Simulation summary

compound; space group; theory; result
SrCaMgIn; F-43m; r2SCAN meta-GGA; "ωp 4.39 eV; rms electron group velocity at EF 6.70 ×10⁵ m/s; electrical resistivity times electron MFP 17.5 ×10⁻¹⁶ Ω m²"
Ge7Si25; P1; r²SCAN + spin-orbit coupling; "valence-band ΔSO 0.10 eV; VB spin splitting 0.00 meV; spin splitting of the conduction band 0.00 meV"
AgCuPtO4; C2/m; r2SCAN meta-GGA; "modulus of elasticity in shear 36.7 GPa; elastic modulus (E) 101 GPa; transverse contraction ratio 0.38; volumetric mass density 8.50 g/cm³; B 141 GPa; universal elastic anisotropy index 1.5"
K2LaNpS4; P2/m; r²SCAN+rVV10; net magnetization 0.00 μB per atom